DFT results

B2 GaRu in Pm-3m | PET-OMAD-S (machine-learned potential) | bulk modulus 206 GPa
trigonal Y$_3$MgTl$_2$ in P$\bar{3}$m1, no. 164 | PET-OMAD-S (machine-learned potential) | bulk modulus 55 GPa
cubic Li$_2$AgIn in F$\bar{4}$3m, no. 216 | PET-OMAD-S (machine-learned potential) | bulk modulus 49 GPa
HfTi3C4 in P4/mmm | r2SCAN | bulk modulus 252 GPa
IrRhAl2 in P3m1 | PET-OMat-S (machine-learned potential) | bulk modulus 157 GPa
half-Heusler HfPtGe in F-43m | MACE-MPA-0 (machine-learned potential) | bulk modulus 164 GPa
orthorhombic NbTiMo$_2$ in Cmmm, no. 65 | PBEsol | bulk modulus 210 GPa
tetragonal WMoC in I$\bar{4}$m2, no. 119 | PBEsol | bulk modulus 318 GPa
zinc-blende BP in F-43m, +1.12% shear strain between [110] and [001] | PBEsol | bulk modulus 169 GPa [measured: unstrained BP (F-43m): bulk modulus = 169 GPa]
hcp ruthenium | PBEsol | bulk modulus 350 GPa [measured: bulk modulus = 320.8 GPa (298 K, isothermal)]
cubic strontium chloride | PBEsol | bulk modulus 38 GPa [measured: bulk modulus = 36.81 GPa (fluorite, single crystal, 298 K, adiabatic, Hill average from single-crystal elastic constants, Brillouin scattering)]
rhombohedral CdHgS$_2$ in R3m, no. 160 | PBEsol | bulk modulus 61 GPa
tetragonal BeZnS$_2$ in P$\bar{4}$m2, no. 115, -3.6% axial strain in the [001] direction | PBEsol | bulk modulus 92 GPa
cubic niobium in Im$\bar{3}$m, no. 229 | PBE | bulk modulus 169 GPa [measured: bulk modulus = 168 GPa (bcc)]
trigonal Ag$_2$In$_3$ in P$\bar{3}$m1, no. 164 | MACE-MPA-0 (machine-learned potential) | bulk modulus 46 GPa
tetragonal HfZr$_2$C$_3$ in I4/mmm, no. 139 | PET-OMAD-S (machine-learned potential) | bulk modulus 227 GPa
rhombohedral Hf$_2$CB in R$\bar{3}$m, no. 166 | MACE-MPA-0 (machine-learned potential) | bulk modulus 208 GPa
tetragonal copper tantalum sulfide in I$\bar{4}$2m, no. 121 | r2SCAN | bulk modulus 85 GPa
cubic SrPb$_3$Te$_4$ in Pm$\bar{3}$m, no. 221 | PBEsol | bulk modulus 42 GPa
delafossite CuInO2 in R-3m, at 3 GPa | PBEsol | bulk modulus 151 GPa
trigonal Al$_3$P$_2$As in P3m1, no. 156 | PBEsol | bulk modulus 82 GPa
cubic Rb$_3$KBr$_4$ in Pm$\bar{3}$m, no. 221 | PBEsol | bulk modulus 14 GPa
tetragonal Ta$_3$Ru$_2$Ga in P4/mmm, no. 123 | MACE-MPA-0 (machine-learned potential) | bulk modulus 201 GPa
rocksalt lead telluride, under 2 GPa pressure | PET-OMAD-S (machine-learned potential) | bulk modulus 52 GPa [measured: PbTe (Fm-3m) at ambient pressure: bulk modulus = 41.1 GPa (single crystal, 303.2 K, from single-crystal elastic constants)]